Computed values

HSE06 run on SnTiO3 [P-1], Bi substituting for Sn, 1 in 6 finished: lattice parameter along the a axis = 3.691 Å, b-axis lattice constant = 6.304 Å, unit-cell edge length c = 6.757 Å, average distance from the dopant site to its 3 nearest neighbors = 2.160 Å, relative change in mean atomic volume = -1.630 %
r2SCAN run on ZnIr2Zr [Fm-3m, No. 225], Au_Ir, 1-in-16 replacement finished: lattice parameter along the a axis = 6.321 Å, average distance from the dopant site to its 8 nearest neighbors = 2.766 Å, relative change in mean atomic volume = 0.885 %
r2SCAN run on Pd13Te3 [Fd-3m, No. 227], Pb_Pd (next to 10 Pd and 4 Te), 1-in-26 replacement finished: lattice parameter along the a axis = 12.92 Å, average distance from the dopant site to its 14 nearest neighbors = 3.036 Å, relative change in mean atomic volume = 3.092 %
r2SCAN run on IrSbTe [P2_13, No. 198], Pb_Sb, 1-in-8 replacement finished: lattice parameter along the a axis = 6.463 Å, average distance from the dopant site to its 4 nearest neighbors = 2.778 Å, relative change in mean atomic volume = 0.729 %
r2SCAN run on C15 Cr2Nb [Fd-3m, No. 227] finished: lattice parameter along the a axis = 6.913 Å; vs experimental value: a = 6.991 Å (C15)
r2SCAN run on ordered CuGa0.5Al0.5SSe [C2, No. 5], Ag_Cu (site 2 of 2), 1-in-10 replacement finished: lattice parameter along the a axis = 7.759 Å, b-axis lattice constant = 10.81 Å, unit-cell edge length c = 5.464 Å, average distance from the dopant site to its 4 nearest neighbors = 2.553 Å, relative change in mean atomic volume = 1.395 %
r2SCAN run on SnMgBr6 [R-3, No. 148] finished: lattice parameter along the a axis = 6.642 Å, unit-cell edge length c = 18.08 Å, mass density = 4.487 g/cc, mean nearest-neighbour (NN) spacing = 2.649 Å, mean bond length at the Sn site for 6-fold coordination = 2.642 Å
r2SCAN run on L12 Ni3Mn, Ti_Mn, 1-in-8 replacement finished: lattice parameter along the a axis = 3.552 Å, average distance from the dopant site to its 12 nearest neighbors = 2.516 Å, relative change in mean atomic volume = 0.387 %
r2SCAN run on NiRu2Nb [P4/mmm, No. 123], Hf_Nb, 1-in-8 replacement finished: lattice parameter along the a axis = 3.837 Å, unit-cell edge length c = 3.739 Å, average distance from the dopant site to its 12 nearest neighbors = 2.722 Å, relative change in mean atomic volume = 0.543 %
PBEsol run on Ta5Mo2, (0001) film, about 13 Å thick ({111} on the underlying cubic axes) finished: lattice parameter along the a axis = 4.584 Å, mean nearest-neighbour (NN) spacing = 2.673 Å, thickness d from the bottommost to the topmost atom = 11.58 Å
r2SCAN run on In5AgMg4 [P4/mmm, No. 123] finished: lattice parameter along the a axis = 3.206 Å, unit-cell edge length c = 21.56 Å
r2SCAN run on In2Hf4BN [P-3m1, No. 164], Se_B, 1-in-4 replacement finished: lattice parameter along the a axis = 3.376 Å, unit-cell edge length c = 14.71 Å, average distance from the dopant site to its 6 nearest neighbors = 2.506 Å, relative change in mean atomic volume = 1.688 %
r2SCAN run on Zn2Ba [Imma, No. 74], La_Ba, 1-in-8 replacement finished: lattice parameter along the a axis = 5.028 Å, b-axis lattice constant = 8.038 Å, unit-cell edge length c = 7.481 Å, average distance from the dopant site to its 16 nearest neighbors = 3.522 Å, relative change in mean atomic volume = -2.164 %
r2SCAN run on W2TaTi [F-43m, No. 216] finished: lattice parameter along the a axis = 6.397 Å, mass density = 15.14 g/cc, mean nearest-neighbour (NN) spacing = 2.770 Å, shortest interatomic distance = 2.770 Å
r2SCAN run on AuIr2Y3Mg3 [P-62m, No. 189] finished: lattice parameter along the a axis = 7.357 Å, unit-cell edge length c = 4.041 Å, mass density = 8.074 g/cc, mean nearest-neighbour (NN) spacing = 2.838 Å, mean bond length at the Y site for 11-fold coordination = 3.164 Å
r2SCAN run on Y4AsSe3 [Cmmm, No. 65], I_Se (site 1 of 2), 1-in-12 replacement finished: lattice parameter along the a axis = 8.250 Å, b-axis lattice constant = 11.63 Å, unit-cell edge length c = 4.098 Å, average distance from the dopant site to its 6 nearest neighbors = 3.146 Å, relative change in mean atomic volume = 1.728 %
PBEsol run on SrPd6Sb4 [P-6m2], Y substituting for Sr, 1 in 6 finished: lattice parameter along the a axis = 7.620 Å, unit-cell edge length c = 4.224 Å, average distance from the dopant site to its 12 nearest neighbors = 3.299 Å, relative change in mean atomic volume = -0.319 %
r2SCAN run on ordered In0.5Ga0.5As [R3, No. 146], Si_Ga (site 1 of 2), x_Si = 25% finished: lattice parameter along the a axis = 10.24 Å, unit-cell edge length c = 12.45 Å, average distance from the dopant site to its 4 nearest neighbors = 2.430 Å, relative change in mean atomic volume = 0.229 %
HSE06 run on BaBOF3 [P2_1/c, No. 14], Se_F (site 2 of 3), 1-in-24 replacement finished: lattice parameter along the a axis = 4.842 Å, b-axis lattice constant = 16.08 Å, unit-cell edge length c = 4.397 Å, average distance from the dopant site to its 14 nearest neighbors = 3.294 Å, relative change in mean atomic volume = 6.289 %
r2SCAN run on Ga2Ni2Sr [I4/mmm, No. 139] finished: lattice parameter along the a axis = 4.168 Å, unit-cell edge length c = 10.46 Å, mass density = 6.292 g/cc, mean nearest-neighbour (NN) spacing = 2.552 Å, shortest interatomic distance = 2.362 Å
r2SCAN+rVV10 run on Ge2As2Te5 [P-3m1, No. 164], Pb_Te (next to 3 As), x_Pb = 20% finished: lattice parameter along the a axis = 4.117 Å, average distance from the dopant site to its 3 nearest neighbors = 2.749 Å, relative change in mean atomic volume = -0.880 %
r2SCAN run on Cu2O [Pn-3m] finished: lattice parameter along the a axis = 4.258 Å; vs experimental value: a = 4.27 Å (cuprite)
r2SCAN run on rock-salt PbSe [Fm-3m, No. 225], Mo_Pb, 1-in-16 replacement finished: lattice parameter along the a axis = 6.149 Å, average distance from the dopant site to its 6 nearest neighbors = 2.730 Å, relative change in mean atomic volume = -1.593 %
PBEsol run on hexagonal close-packed Ni, Ir_Ni, x_Ir = 2.78% finished: lattice parameter along the a axis = 2.458 Å, unit-cell edge length c = 4.030 Å, average distance from the dopant site to its 12 nearest neighbors = 2.487 Å, relative change in mean atomic volume = 1.344 %